First-principles data

Q: What does rev-vdW-DF2 give for the (100) surface of CaZn2AlSi in I-4m2 (film thickness 8.0 Å) (remark: doubtful: it includes the strain energy of another functional's geometry)?
A: The γ_surf is 1.0 J m⁻².